Computed values

According to optPBE-vdW, Ag substituting for Ir (next to 6 Ir and 6 Ta) in Ta4Ir5 (space group I4/mmm) (1 in 15) (remark: doubtful: it includes the strain energy of another functional's geometry) has a ΔE_sub of 2.45 eV.
According to PET-MAD-S 1.6 (machine-learned potential), TiRh4ZnInGa (space group I-4m2) has a volume per atom of 14.5 A^3/atom.